| Crystal | Space group | Case | Method | Remark | Result | measured |
|---|---|---|---|---|---|---|
| Zr2Si2TeSe | P4mm | sulfur substitutional on selenium, S doping level: 25% | MS2 | doubtful: differences from other cells or methods may come from unequal k-meshes, smearings or other settings | density of electronic states g(E) within roughly 0.4 eV on either side of the Fermi level 0.175 states/eV per atom | - |
| Cs2TeO2F4 | C2/m | - | PBEsol | - | B_0 20 GPa | - |
| UPdSn | P6_3/mmc | (10-10)-oriented surface, 4.3 Å thick film | PBEsol | - | surface energy γ 1.40 J/m² | - |
| MgScPd4Sn2 | R-3m | (11-20)-oriented surface, 11.4 Å thick film | v2-sregTM | - | work function φ 4.19 eV | - |
| RbKC2 | Pnma | (010)-oriented surface, 14.3 Å thick film | PBEsol | - | ionization potential 3.52 eV | - |
| chalcopyrite CuInS2 | I-42d | - | SOGGA11 | - | computed energy gap between occupied and unoccupied states 0.042 eV | - |
| Ge2STe | Pmc2_1 | 2D form, 1-layer | r2SCAN+rVV10 | doubtful | ionization potential 4.57 eV | - |
| TaSn2 | Fddd | (100)-oriented surface, 4.2 Å thick film | HSE06 | - | work function φ 4.12 eV | - |
| pyrite-type PbO2 | Pa-3 | Ge substituting for Pb, 25% Ge | LC-ωPBE | doubtful | computed largest energy gap near the Fermi level 5.168 eV; computed energy gap between occupied and unoccupied states 5.168 eV | undoped PbO2 (β, P42/mnm): optical gap = 1.7 eV |
| Ag2PdSn | P-6m2 | - | PET-OMAD-S (machine-learned potential) | - | lowest zone-center optical phonon frequency (negative if imaginary) 40.06 cm^-1 | - |
| orthorhombic perovskite strontium zirconium trioxide | Pnma | calcium substitutional on strontium, substitution level 1/8 | ωB97X | - | computed largest energy gap near the Fermi level 10.54 eV; computed energy gap between occupied and unoccupied states 10.54 eV | - |
| Hg3ZnTe4 | Pc | - | PET-MAD-S 1.6+D3(BJ) (machine-learned potential) | - | heat of formation -0.28 eV per atom | - |
| alpha-molybdenum diboride | - | (11-20)-oriented surface, 7.5 Å thick film | LDA | - | computed energy band gap 0.00 eV | bulk MoB2 (hexagonal, P6/mmm): band gap = 0 eV (metallic, no gap) |
| HfGaAl2 | I4/mmm | - | HSE06 | - | density of electronic states g(E) within roughly 0.4 eV on either side of the Fermi level 0.243 states/eV per atom | - |
| Zr3NbAl2C2 | P3m1 | neutral Zr-on-Nb antisite, 32-atom cell | HISS | - | density of electronic states g(E) within roughly 0.4 eV on either side of the Fermi level 0.279 states/eV per atom | - |
| MgPbSnSe3 | P3m1 | (11-20)-oriented surface, 8.3 Å thick film | HSEsol | doubtful: it includes the strain energy of another functional's geometry | surface energy γ 0.31 J/m² | - |